DFT results

With RPBE//rev-vdW-DF2, we obtain for CH3CO(a) → CH2CO(a) + H(a) on the Mo(110) facet (remark: not checked against measurements) a reaction energy at infinite separation of the adsorbed species of -0.11 eV.
Calculations on adsorbed AlCl3 on β-Si3N4(10-10) with surface densities of 4.5 nm⁻² NH2 and 4.5 nm⁻² NH (adsorbed without dissociation, 0.76/nm²) with ωB97M-V//r2SCAN+rVV10 (remark: not checked against measurements) yield an E(adsorbate/surface) − E(surface) − ½E(Al2Cl6) of -2.07 eV.
With DD-r2SCAN, we obtain for the Zn self-interstitial (Zn(i)) in IGZO [P2/m, No. 10] (cations ordered, energetically most favourable configuration at each charge) (remark: the same atoms are lower as another defect; not checked against measurements) a relaxation volume at charge +2, Fermi level at the top of the valence band of 19.5 Å^3, a relaxation volume in charge state +2 with the Fermi level at the conduction band minimum of 26.8 Å^3, a dΔE_f/dε for (001) in-plane biaxial strain (positive in tension), q = +2, ε_F = 0 at the VBM of 179 meV/% and a dE^f/dε under [100] uniaxial tension, charge state +2, E_F = E_V of 7 meV/%.
Calculations on an O atom (bonded to 2 Ga and 1 Zn; 3.15 Å from the defect) at an O vacancy holding one H (charge -1; as H on metal; the missing O was bonded to 1 Ga and 3 Zn; nearest metals Zn at 1.4 Å, Zn at 1.9 Å, Zn at 2.0 Å, Ga at 2.3 Å and Zn at 3.3 Å) in amorphous ternary oxide containing gallium and zinc in a mole ratio of 1 to 5 with r2SCAN meta-GGA (remark: such values missed their lab check; a learned potential made the glass; it may ionize in a larger cell; metals trap two of the electrons, and in HSE06 such forms are almost never as stable as charge +1) yield a ¹⁷O quadrupole coupling constant (C_Q) of 4.18 MHz and an EFG asymmetry parameter η of 0.26.
With scalar-relativistic LDA, we obtain for an isolated pair of neutral Mn atoms (lowest electronic state found, head-on collision, by centre-of-mass energy) (remark: not checked against measurements) an apsis of the collision at 1 eV of 1.377 Å, an apsis of the collision at 3 eV of 1.322 Å, an apsis of the collision at 10 eV of 1.214 Å, an apsis of the collision at 30 eV of 1.073 Å, an apsis of the collision at 100 eV of 0.878 Å and an apsis of the collision at 300 eV of 0.689 Å.
With r2SCAN + T-matrix and Boltzmann transport, we obtain for Mg at an interstitial site (Mg(i)) in cubic indium oxide (charge state +2, free-carrier scattering neglected, defect concentration 1 × 10²⁰ cm⁻³) (remark: this method missed its lab check on dopants that give free carriers; the defect's scattering is probably a little low) a mean inverse phonon lifetime at 0.5 THz from defect-induced force-constant changes alone of 0.021 ns⁻¹, a mean inverse phonon lifetime at 1 THz from defect-induced force-constant changes alone of 0.43 ns⁻¹, a mean inverse phonon lifetime at 1.5 THz from defect-induced force-constant changes alone of 3.0 ns⁻¹, a mean inverse phonon lifetime at 2 THz from defect-induced force-constant changes alone of 14 ns⁻¹, a mean inverse phonon lifetime at 3 THz from defect-induced force-constant changes alone of 90 ns⁻¹ and a mean inverse phonon lifetime at 4 THz from defect-induced force-constant changes alone of 110 ns⁻¹.
With rev-vdW-DF2, we obtain for CH3I(ads) → CH3(ads) + I(ads) on Al-terminated Al3Ta(110) (remark: not checked against measurements) a reaction energy at infinite separation of the adsorbed species of -1.62 eV.
With DD-PBE0 on HSE06 geometries, we obtain for a S dopant on an O site (S(O)) in alpha-quartz silica [P3221, No. 154] (charge +1, spin 1/2, about C1 symmetry, nucleus: O with 2 Si at 1.59 to 1.64 Å, 2.9 Å from the atom with the most spin) an isotropic ¹⁷O hyperfine constant A_iso of -2.51 MHz, an anisotropic ¹⁷O hyperfine coupling constant b (A∥ = a + 2b) of -4.00 MHz, an oxygen-17 quadrupole coupling constant (QCC) of -5.43 MHz and a Voronoi spin population of the atom of 0.021 electrons.
Calculations on the reaction SiH4(g) → SiH3* + H* (dissociative adsorption) at the two atoms of one dimer (bare Ge and bare Ge) on clean Si0.5Ge0.5(001)-2×1, strained to the lattice of Si (−2.0%) (2.36 nm² cell) with r2SCAN+rVV10 (remark: one random arrangement of the alloy) yield a TS distance between the Si and Ge atoms that become bonded of 2.73 Å, a TS distance between the H and Ge atoms that become bonded of 1.66 Å, a d(Si–H) at the TS (bond cleaved) of 1.78 Å and a lower bound on the magnitude of the imaginary frequency at the transition state of 332 1/cm.
With r2SCAN+rVV10, we obtain for the reaction AlH3* → Al vacancy + AlH3(g) at a top Al atom (originally bonded to 5 F) on α-AlF3(11-20) (in-plane supercell area: 1.39 nm2) (remark: not checked against measurements; a state may be metastable) a desorption energy (E_des) of the etch product of 3.12 eV.
With r2SCAN meta-GGA, we obtain for a Cl dopant on a Si site (Cl(Si)) in zirconium disilicide [Cmcm, No. 63] (Si site, Wyckoff 4c, nearest neighbor Si, d_NN = 2.39 Å) a relaxation volume in a 216-site supercell of 6.8 Å^3, a shortest defect–Zr distance of 2.63 Å, a Δr(Cl), displacement of the defect atom from the site centre of 0.48 Å and a net atomic charge of the Cl defect atom from Bader analysis of -0.87 e.
Calculations on SiI2(a) → SiI(a) + I(a) on NiSi(111)-Ni/Si with r2SCAN+rVV10//rev-vdW-DF2 (remark: the same calculation in rev-vdW-DF2 missed its lab check; the surface itself rearranges; a bond is so stretched that an adsorbate may be little more than its pieces; the saddle has no imaginary mode on a rigid slab; the barrier may be too low, as DFT didn't follow the whole path) yield a forward activation barrier from the adsorbed reactant of 0.00 eV.
Calculations on the reaction Co(CH2CHCH2)* → Co(CH2CHCH)* + H* on Co/Si-terminated CoSi(100) with rev-vdW-DF2 (remark: this method missed its lab check) yield a forward activation barrier from the adsorbed reactant of 0.69 eV.
Calculations on an O atom (bonded to 1 In, 1 Ga and 1 Zn; 3.45 Å from the defect) at interstitial H (charge +1; as a hydroxyl; nearest metals Ga at 2.4 Å, Zn at 2.5 Å, Zn at 2.6 Å, Zn at 2.8 Å and Ga at 2.9 Å) in amorphous phase of In-Ga-Zn-O with 1:1:2 cation stoichiometry with r2SCAN meta-GGA (remark: such values missed their lab check; a learned potential made the glass) yield a ¹⁷O quadrupole coupling constant (C_Q) of 4.49 MHz and an EFG asymmetry parameter η of 0.26.
Calculations on a C atom (bonded to 2 H, C and Ga; one of 2 alike) of intact adsorbed GaEt3 on bare α-Al2O3 (0001) substrate (at a coverage of 0.73/nm²) with r2SCAN ΔSCF on r2SCAN+rVV10 geometries (remark: its lab check passed, but had no case like this; at best metastable, as a reacted form is lower) yield a C 1s core-level binding energy (CLBE, from the surface's pre-adsorption vacuum level, aligned to one measured peak) of 289.21 eV.
With PBE0-D3(BJ)//ωB97X-D3(BJ), we obtain for gas-phase negative ion formation via e⁻ + GaH(NH2) → Ga(NH2) + H⁻ (remark: not checked against measurements) a thermochemical threshold at 0 K of 0.72 eV.